Simulation summary

compound  case  theory  remark  fraction of the bulk out-of-plane polarization retained at the center of the film [%]
ferroelectric Pca2_1 Hf0.5Zr0.5O2(001) film sandwiched between Ti-terminated TiN(111) electrodes under short-circuit conditions  8 cation planes thick, ordered alloy, rock-salt TiN strained to fit the film, abrupt single-domain model, polarization counted from cubic fluorite, with W in place of the metal of the electrode's first plane at its top interface, polarized away from the top interface  r2SCAN+rVV10  not checked against measurements; the film became distorted at an interface  83